{"compound": "sinoite (disilicon dinitride oxide)", "system": "N–H complex (N_{O}–H_{i}), charge -1, spin 1/2, about Cs symmetry, nucleus: N with 3 Si at 1.70 to 1.77 Å, 1.77 Å from the atom with the most spin, mean of 2 alike", "method": "DFT-HSE06", "remark": "this charge is never the stable one", "spin-up minus spin-down p occupation in the atom's PAW sphere [electrons]": 0.013}